Calculated properties

Ge1 Sb1 Sc1 Te4 (space group F222), ordered I-4m2 structure by SCAN (remark: doubtful: it includes the strain energy of another functional's geometry) -> configurational energy (F222 ordering taken as zero) 36.51 meV atom⁻¹